Computed values

At the BLYP level, RuGe2 (space group C2/m) (+1% strain along [100], no Poisson relaxation) shows an average DOS within approximately ±0.2 eV of the Fermi level of 0.332 states/eV per atom, a total energy per atom referenced to zero strain of 1.046 meV per atom and a σ (uniaxial, tension positive) of 2.116 GPa.

According to PBEsol, VNb2Mn3 (space group P4/mmm) (at the lattice parameters of TaNb2Mn3) has an average DOS within approximately ±0.2 eV of the Fermi level of 0.405 states/eV per atom.

According to HSEsol, rutile VO2 (space group P42/mnm) (+1.5% biaxial strain in the (110) plane) has a calculated band gap of 0.00 eV. When unstrained VO2 (monoclinic M1, P21/c) is measured, the band gap is 0.7 eV (approximate, insulating phase below 68 C).

At the TPSS level, wurtzite CdSe (space group P63mc) (-0.75% uniaxial strain along [11-20]) shows a calculated E_g (direct) of 0.803 eV. When unstrained CdSe (P63mc) is measured, the band gap is 1.7 eV (bulk).

According to r2SCAN, Ba4SrTe5 (space group R-3m) (uniaxially strained by +2.4% along [0001]) has a wavenumber of the lowest-lying optical phonon at the Brillouin zone centre (negative if imaginary) of 34.11 cm^-1.

At the PET-OMAD-S (machine-learned potential) level, SrAuSn3 (space group I4mm) shows a C11 of 56.02 GPa, a C12 of 56.47 GPa, a C13 of 49.69 GPa, a C33 of 61.34 GPa and a C44 of 4.51 GPa.

At the TASK level, Ga2Al4Sb3As3 (space group Pmm2) shows a direction-averaged hole mass m_h (harmonic mean) of 0.219 m0.

At the r2SCAN level, B4 MgSe ((10-10) plane strained biaxially by +1.2%) (remark: without LO-TO splitting) shows an ω_max(Γ) of 297 cm^-1.

At the GW (G0W0@r²SCAN) level, YScIn2N4 (space group R-3m) (under 15 GPa pressure) shows a calculated band gap of 2.94 eV.

According to PBEsol, KTlS (space group P3m1) has a mean atomic volume of 31.0 A^3/atom.

At the HSE06 level, NaAgCdPbO4 (space group I-4) shows a formation energy referenced to the I-42m phases of Ag2CdPbO4 and Na2CdPbO4 of -5.431 meV per atom.

At the r2SCAN level, Sc2GeSb2Te7 (space group P-3m1) (remark: doubtful: it includes the strain energy of another functional's geometry) shows a heat of formation of -0.62 eV/atom.